DFT results

Task: estimate the AM05 result for a P dopant on a Se site (next to 1 Ga and 3 Ni) in nickel gallium selenide (Ni₅GaSe₈) in I4̄m2 (sublattice concentration 1/16).
Answer: D(E) averaged from about 0.4 eV below to about 0.4 eV above EF 0.629 states/eV per atom

Task: estimate the rMS-RPBEl result for Ti₈Ag₄Al₁₉Fe intermetallic in I4/mmm.
Answer: D(E) averaged from about 0.4 eV below to about 0.4 eV above EF 0.442 states/eV per atom, spin polarization near the Fermi level -3.42 % and max. atomic spin moment ms 2.379 Bohr magnetons

Q: What does r2SCAN give for AlB2-type PuB2 in P6/mmm (remark: not the ground state)?
A: The D(E) averaged from about 0.4 eV below to about 0.4 eV above EF is 0.878 states/eV per atom, the spin polarization near the Fermi level is 56.15 % and the max. atomic spin moment ms is 4.191 Bohr magnetons.

Task: estimate the r2SCAN result for a neutral missing Ti atom (site 2 of 3) in Ti₄CoCu₃ intermetallic in I4mm (32-site supercell).
Answer: D(E) averaged from about 0.4 eV below to about 0.4 eV above EF 0.869 states/eV per atom

Task: estimate the MS-B86bl result for scandium ruthenium selenide (Sc₆RuSe₂) in P6̄2m.
Answer: D(E) averaged from about 0.4 eV below to about 0.4 eV above EF 0.935 states/eV per atom

Task: estimate the r2SCAN result for MgPd7As2Te2 in I4/mmm.
Answer: D(E) averaged from about 0.4 eV below to about 0.4 eV above EF 0.394 states/eV per atom

Q: What does PBEsol give for SrMgPdZn in R3m?
A: The D(E) averaged from about 0.4 eV below to about 0.4 eV above EF is 0.488 states/eV per atom.

Q: What does HSE12s give for a Si dopant on an Al site (next to 8 Al and 4 Rh) in Rh₂Al₅ intermetallic in P6₃/mmc (sublattice concentration 1/20)?
A: The D(E) averaged from about 0.4 eV below to about 0.4 eV above EF is 0.187 states/eV per atom.

Q: What does GAM give for Zr4CN3 in P-1?
A: The D(E) averaged from about 0.4 eV below to about 0.4 eV above EF is 0.301 states/eV per atom.

Task: estimate the r2SCAN+D3(BJ)+SOC result for Hf₃Ru₄Al intermetallic in R3̄m.
Answer: D(E) averaged from about 0.4 eV below to about 0.4 eV above EF 0.403 states/eV per atom

Task: estimate the LDA result for UAu₂Sn intermetallic in R3̄m.
Answer: D(E) averaged from about 0.4 eV below to about 0.4 eV above EF 1.877 states/eV per atom and max. atomic spin moment ms 1.917 Bohr magnetons

Task: estimate the HSE06 result for FeIr₃AgRh₁₁ intermetallic in P4/mmm.
Answer: D(E) averaged from about 0.4 eV below to about 0.4 eV above EF 0.786 states/eV per atom, spin polarization near the Fermi level -1.88 % and max. atomic spin moment ms 3.685 Bohr magnetons

Task: estimate the r2SCAN result for Li substituting for Ag (site 2 of 2) in Co2AgCu2 in P3m1 (25% Li).
Answer: D(E) averaged from about 0.4 eV below to about 0.4 eV above EF 0.547 states/eV per atom, spin polarization near the Fermi level -48.91 %, M_tot per cell 14.32 Bohr magnetons and max. atomic spin moment ms 1.931 Bohr magnetons

Task: estimate the PBEsol result for an Al dopant on a Ga site in SrMgPd₂Ga intermetallic in I4̄m2 (sublattice concentration 1/5).
Answer: D(E) averaged from about 0.4 eV below to about 0.4 eV above EF 0.447 states/eV per atom

Task: estimate the r2SCAN+rVV10 result for a neutral O interstitial in PtPd4Ni4 in I4/mmm (27-atom cell).
Answer: D(E) averaged from about 0.4 eV below to about 0.4 eV above EF 0.856 states/eV per atom, spin polarization near the Fermi level -65.54 %, M_tot per cell 16.98 Bohr magnetons and max. atomic spin moment ms 1.099 Bohr magnetons

Task: estimate the SG4 result for a neutral Si antisite on the Zn site (site 2 of 3) in lanthanum zinc aluminum silicide (La₂Zn₄Al₃Si) in P4̄m2 (40-site supercell).
Answer: D(E) averaged from about 0.4 eV below to about 0.4 eV above EF 0.287 states/eV per atom